Calculated properties

Within r2SCAN meta-GGA, HfIr4Al3 (P4/mmm, #123) is found to have an enthalpy of formation of -1.03 eV atom⁻¹.

Within HSE06 hybrid DFT, Rb2AuLiSe2 (C2/m) (remark: doubtful: it includes the strain energy of another functional's geometry) is found to have an enthalpy of formation of -1.02 eV atom⁻¹.

Within DFT (PBEsol), Tl2NaInF6 (I4/m, #87) is found to have an enthalpy of formation of -2.28 eV atom⁻¹.

Pt2GeO6 (C2/m, #12) was studied in rVV10, where its enthalpy of formation equals -0.94 eV atom⁻¹.

Ba2AuCu (P4/mmm, #123) was studied in MS1, where its enthalpy of formation equals -0.29 eV atom⁻¹.

Within HSE06 hybrid DFT, Hf4Nb4ZnIn (Cmmm) is found to have an enthalpy of formation of -0.11 eV atom⁻¹.

Within r2SCAN-L, CaPdCuGa2 (I-4m2, #119) (remark: doubtful: it includes the strain energy of another functional's geometry) is found to have an enthalpy of formation of -0.50 eV atom⁻¹.

Li3Lu3Zn2Ag (P-62m, #189) was studied in r2SCAN meta-GGA, where its enthalpy of formation equals -0.17 eV atom⁻¹.

K3RbSr4Bi4 (I4mm) was studied in PBEsol+D3(BJ) (remark: doubtful: it includes the strain energy of another functional's geometry), where its enthalpy of formation equals -0.65 eV atom⁻¹.

BaHfSb2O8 (P-3m1, #164) was studied in r2SCAN+D3(BJ)-ATM, where its enthalpy of formation equals -2.24 eV atom⁻¹.

Na3WO3F3 (R3, #146) was studied in DFT-LDA, where its enthalpy of formation equals -2.71 eV atom⁻¹.

Within SevenNet-l3i5 (machine-learned potential), SrLaAg2Ge2 (P-3m1, #164) is found to have an enthalpy of formation of -0.56 eV atom⁻¹.